Simulation summary

(112̄0)-oriented F₆KRh surface (space group R3̄), film thickness 3.7 Å / HSE12s / electron affinity: 7.66 eV